Computed values

Crystal & Space group & Case & Method & K$_0$ [GPa] \\
\hline
Ti$_2$S & P6$_3$/mmc & at the lattice parameters of Ti$_2$Se & PBEsol & 92 \\
ZnGeO$_3$ & R32 & - & rigid-ion Morse (force field) & 199 \\
In$_2$ZnSe$_4$ & P-42m & - & LDA & 47 \\
MnTaSc$_2$ & Imm2 & - & PBEsol & 108 \\
SrGeS$_2$ & P4/mmm & - & PET-OMat-S (machine-learned potential) & 54 \\
AuPd$_3$Nb$_6$ & Amm2 & - & r2SCAN & 189 \\
Sr2PtZn & R3m & - & PET-MAD-S 1.6 (machine-learned potential) & 34 \\
CuCo$_4$Ti$_3$ & R-3m & - & HSE06 & 205 \\
CoIrScB$_2$ & I-4m2 & - & HSE06 & 197 \\
Pt$_6$CrHf & P4/mmm & - & MACE-MPA-0 (machine-learned potential) & 234 \\
Zn$_2$Ge$_2$PAs$_3$ & Amm2 & - & PET-OMat-S (machine-learned potential) & 58 \\
Sr2AuO2I & R-3m & - & PBEsol & 49 \\